Simulation summary

La3YMg (space group C2/m)
functional: DFT-r2SCAN
second-order elastic constant C11: 43.5 GPa
second-order elastic constant C12: 15.8 GPa
second-order elastic constant C13: 26.1 GPa
second-order elastic constant C22: 49.1 GPa
second-order elastic constant C23: 20.7 GPa
second-order elastic constant C33: 43.3 GPa

Sr2La2MgRuO8 (space group #2)
functional: DFT-r2SCAN
second-order elastic constant C24: -16.8 GPa
second-order elastic constant C25: 7.0 GPa
second-order elastic constant C26: 3.2 GPa
second-order elastic constant C34: -9.8 GPa
second-order elastic constant C35: -4.3 GPa
second-order elastic constant C36: -6.7 GPa

Co2NiGe2 (space group #51)
functional: DFT-r2SCAN
second-order elastic constant C44: 108 GPa
second-order elastic constant C55: 60.5 GPa
second-order elastic constant C66: 111 GPa

Ta4Nb3Au2 (space group #12)
functional: DFT-r2SCAN
second-order elastic constant C46: 2.7 GPa

MnP-type nickel monogermanide
functional: DFT-r2SCAN
second-order elastic constant C44: 75.9 GPa
second-order elastic constant C55: 117 GPa
second-order elastic constant C66: 116 GPa

Ni4AlAs3 (space group #187)
functional: DFT-r2SCAN
second-order elastic constant C11: 201 GPa
second-order elastic constant C12: 131 GPa
second-order elastic constant C13: 115 GPa
second-order elastic constant C33: 216 GPa
second-order elastic constant C44: 75.2 GPa

KB21H18 (space group C2)
functional: DFT-r2SCAN
second-order elastic constant C44: 3.3 GPa
second-order elastic constant C55: 3.1 GPa
second-order elastic constant C66: 5.2 GPa
second-order elastic constant C15: 0.2 GPa
second-order elastic constant C25: 0.8 GPa
second-order elastic constant C35: 2.3 GPa

Ti5NbAl6 (space group #71)
functional: DFT-r2SCAN
second-order elastic constant C11: 182 GPa
second-order elastic constant C12: 80.5 GPa
second-order elastic constant C13: 99.5 GPa
second-order elastic constant C22: 192 GPa
second-order elastic constant C23: 81.3 GPa
second-order elastic constant C33: 186 GPa

TiPdPtCu (space group #119)
functional: DFT-r2SCAN
second-order elastic constant C11: 275 GPa
second-order elastic constant C12: 175 GPa
second-order elastic constant C13: 168 GPa
second-order elastic constant C33: 286 GPa
second-order elastic constant C44: 109 GPa
second-order elastic constant C66: 136 GPa

Cs4Mg3F10 (space group Cmce)
functional: DFT-r2SCAN
second-order elastic constant C11: 69.8 GPa
second-order elastic constant C12: 26.2 GPa
second-order elastic constant C13: 25.0 GPa
second-order elastic constant C22: 63.4 GPa
second-order elastic constant C23: 27.0 GPa
second-order elastic constant C33: 66.4 GPa

manganese(II) tellurite (space group #62)
functional: r2SCAN+U
second-order elastic constant C11: 155 GPa
second-order elastic constant C12: 50.8 GPa
second-order elastic constant C13: 58.8 GPa
second-order elastic constant C22: 118 GPa
second-order elastic constant C23: 69.7 GPa
second-order elastic constant C33: 148 GPa

CaBi3O6 (space group R-3)
functional: DFT-r2SCAN
second-order elastic constant C11: 117 GPa
second-order elastic constant C12: 39.9 GPa
second-order elastic constant C13: 78.9 GPa
second-order elastic constant C33: 188 GPa
second-order elastic constant C44: 32.4 GPa
second-order elastic constant C14: 11.1 GPa